Computed values

r²SCAN+rVV10 shifted to the HSE06 gap gives Cs2RbSrBr5 [#71] an onset of direct absorption at 1 per μm of 5.17 eV, a theoretical onset above band gap of 0.34 eV, an onset of direct absorption at 10 per μm of 6.34 eV, a direct absorption at 589 nm of 0.00 per μm and an efficiency of an ideal solar cell 0.5 μm thick by direct absorption of 0.0 %. r²SCAN shifted to the HSE06 gap predicts that CsCOF3 [#14] has an onset of direct absorption at 1 per μm of 8.16 eV, a theoretical onset above band gap of 0.15 eV, an onset of direct absorption at 10 per μm of 9.52 eV, a direct absorption at 589 nm of 0.00 per μm and an efficiency of an ideal solar cell 0.5 μm thick by direct absorption of 0.0 %. r²SCAN+U shifted to the HSE06 gap gives SrMo2O2(P2O7)2 [P21/c] an onset of direct absorption at 1 per μm of 3.22 eV, a theoretical onset above band gap of 0.00 eV, an onset of direct absorption at 10 per μm of 3.98 eV, a direct absorption at 589 nm of 0.00 per μm and an efficiency of an ideal solar cell 0.5 μm thick by direct absorption of 1.2 %. r²SCAN shifted to the HSE06 gap predicts that RbLiPbO3 [#11] has an onset of direct absorption at 1 per μm of 2.89 eV, a theoretical onset above band gap of 0.23 eV, an onset of direct absorption at 10 per μm of 3.67 eV, a direct absorption at 589 nm of 0.00 per μm and an efficiency of an ideal solar cell 0.5 μm thick by direct absorption of 5.2 %. r²SCAN+rVV10 shifted to the HSE06 gap gives C4H10BaN8O6 [#2] an onset of direct absorption at 1 per μm of 3.14 eV, a theoretical onset above band gap of 0.00 eV, an onset of direct absorption at 10 per μm of 3.19 eV, a direct absorption at 589 nm of 0.00 per μm and an efficiency of an ideal solar cell 0.5 μm thick by direct absorption of 2.6 %. r²SCAN shifted to the HSE06 gap gives Pb2TiO4 [#62] an onset of direct absorption at 1 per μm of 3.98 eV, a theoretical onset above band gap of 0.47 eV, an onset of direct absorption at 10 per μm of 4.17 eV, a direct absorption at 589 nm of 0.00 per μm and an efficiency of an ideal solar cell 0.5 μm thick by direct absorption of 0.0 %. r²SCAN+rVV10 shifted to the HSE06 gap gives GaSnBrCl2 [P21/m] an onset of direct absorption at 1 per μm of 3.77 eV, a theoretical onset above band gap of 0.27 eV, an onset of direct absorption at 10 per μm of 4.03 eV, a direct absorption at 589 nm of 0.00 per μm and an efficiency of an ideal solar cell 0.5 μm thick by direct absorption of 0.6 %. r²SCAN+rVV10 shifted to the HSE06 gap gives C10H11F4N3O6 [#5] an onset of direct absorption at 1 per μm of 5.85 eV, a theoretical onset above band gap of 0.12 eV, an onset of direct absorption at 10 per μm of 6.12 eV, a direct absorption at 589 nm of 0.00 per μm and an efficiency of an ideal solar cell 0.5 μm thick by direct absorption of 0.0 %. r²SCAN+U shifted to the HSE06 gap predicts that SrFe(SeO4)2 [#2] has an onset of direct absorption at 1 per μm of 3.78 eV, a theoretical onset above band gap of 1.06 eV, an onset of direct absorption at 10 per μm of 5.65 eV, a direct absorption at 589 nm of 0.00 per μm and an efficiency of an ideal solar cell 0.5 μm thick by direct absorption of 0.8 %. r²SCAN+U+rVV10 shifted to the HSE06 gap predicts that Rb3Mo2Cl9 [#194] has an onset of direct absorption at 1 per μm of 3.90 eV, a theoretical onset above band gap of 0.39 eV, an onset of direct absorption at 10 per μm of 4.38 eV, a direct absorption at 589 nm of 0.00 per μm and an efficiency of an ideal solar cell 0.5 μm thick by direct absorption of 0.1 %. r²SCAN+rVV10 shifted to the HSE06 gap gives K3Sr2US6 [#12] an onset of direct absorption at 1 per μm of 3.51 eV, a theoretical onset above band gap of 0.67 eV, an onset of direct absorption at 10 per μm of 3.86 eV, a direct absorption at 589 nm of 0.00 per μm and an efficiency of an ideal solar cell 0.5 μm thick by direct absorption of 1.7 %. r²SCAN+U shifted to the HSE06 gap gives Mg2CoWO6 [#146] an onset of direct absorption at 1 per μm of 3.69 eV, a theoretical onset above band gap of 0.16 eV, an onset of direct absorption at 10 per μm of 3.96 eV, a direct absorption at 589 nm of 0.00 per μm and an efficiency of an ideal solar cell 0.5 μm thick by direct absorption of 0.7 %. r²SCAN+rVV10 shifted to the HSE06 gap gives C11H10N2 [#2] an onset of direct absorption at 1 per μm of 4.37 eV, a theoretical onset above band gap of 0.00 eV, an onset of direct absorption at 10 per μm of 4.40 eV, a direct absorption at 589 nm of 0.00 per μm and an efficiency of an ideal solar cell 0.5 μm thick by direct absorption of 0.0 %. r²SCAN+rVV10 shifted to the HSE06 gap gives C18H14BrNO2S [#2] an onset of direct absorption at 1 per μm of 3.93 eV, a theoretical onset above band gap of 0.02 eV, an onset of direct absorption at 10 per μm of 3.96 eV, a direct absorption at 589 nm of 0.00 per μm and an efficiency of an ideal solar cell 0.5 μm thick by direct absorption of 0.1 %. r²SCAN+rVV10 shifted to the HSE06 gap gives CsPaH2Cl8 [#2] an onset of direct absorption at 1 per μm of 4.52 eV, a theoretical onset above band gap of 0.27 eV, an onset of direct absorption at 10 per μm of 4.61 eV, a direct absorption at 589 nm of 0.00 per μm and an efficiency of an ideal solar cell 0.5 μm thick by direct absorption of 0.0 %. r²SCAN+U shifted to the HSE06 gap predicts that BaGaUO5 [#15] has an onset of direct absorption at 1 per μm of 5.29 eV, a theoretical onset above band gap of 1.37 eV, an onset of direct absorption at 10 per μm of 5.55 eV, a direct absorption at 589 nm of 0.00 per μm and an efficiency of an ideal solar cell 0.5 μm thick by direct absorption of 0.0 %. r²SCAN+rVV10 shifted to the HSE06 gap gives FrZnCmS3 [#63] an onset of direct absorption at 1 per μm of 3.68 eV, a theoretical onset above band gap of 0.09 eV, an onset of direct absorption at 10 per μm of 3.89 eV, a direct absorption at 589 nm of 0.00 per μm and an efficiency of an ideal solar cell 0.5 μm thick by direct absorption of 0.7 %. r²SCAN shifted to the HSE06 gap predicts that AcBeAlO4 [I-4] has an onset of direct absorption at 1 per μm of 6.33 eV, a theoretical onset above band gap of 0.62 eV, an onset of direct absorption at 10 per μm of 7.40 eV, a direct absorption at 589 nm of 0.00 per μm and an efficiency of an ideal solar cell 0.5 μm thick by direct absorption of 0.0 %. r²SCAN+rVV10 shifted to the HSE06 gap predicts that C13H9CoNO5 [#15] has an onset of direct absorption at 1 per μm of 3.34 eV, a theoretical onset above band gap of 0.30 eV, an onset of direct absorption at 10 per μm of 3.90 eV, a direct absorption at 589 nm of 0.00 per μm and an efficiency of an ideal solar cell 0.5 μm thick by direct absorption of 2.2 %. r²SCAN+U shifted to the HSE06 gap predicts that Na5LiMn2(CO3)2(PO4)2 [Pm] has an onset of direct absorption at 1 per μm of 6.23 eV, a theoretical onset above band gap of 1.18 eV, an onset of direct absorption at 10 per μm of 7.69 eV, a direct absorption at 589 nm of 0.00 per μm and an efficiency of an ideal solar cell 0.5 μm thick by direct absorption of 0.0 %. r²SCAN shifted to the HSE06 gap gives K3Na2InO4 [#14] an onset of direct absorption at 1 per μm of 3.63 eV, a theoretical onset above band gap of 0.07 eV, an onset of direct absorption at 10 per μm of 4.14 eV, a direct absorption at 589 nm of 0.00 per μm and an efficiency of an ideal solar cell 0.5 μm thick by direct absorption of 0.8 %. r²SCAN+rVV10 shifted to the HSE06 gap predicts that C6H6Au2N4Sn [C2/c] has an onset of direct absorption at 1 per μm of 2.80 eV, a theoretical onset above band gap of 0.02 eV, an onset of direct absorption at 10 per μm of 2.81 eV, a direct absorption at 589 nm of 0.00 per μm and an efficiency of an ideal solar cell 0.5 μm thick by direct absorption of 7.1 %. r²SCAN shifted to the HSE06 gap with spin–orbit coupling predicts that TlPbBr2Cl [#63] has an onset of direct absorption at 1 per μm of 2.93 eV, a theoretical onset above band gap of 0.12 eV, an onset of direct absorption at 10 per μm of 3.44 eV, a direct absorption at 589 nm of 0.00 per μm and an efficiency of an ideal solar cell 0.5 μm thick by direct absorption of 5.3 %. r²SCAN+rVV10 shifted to the HSE06 gap predicts that TlPb2InBr6 [#146] has an onset of direct absorption at 1 per μm of 3.49 eV, a theoretical onset above band gap of 0.18 eV, an onset of direct absorption at 10 per μm of 3.82 eV, a direct absorption at 589 nm of 0.00 per μm and an efficiency of an ideal solar cell 0.5 μm thick by direct absorption of 1.2 %.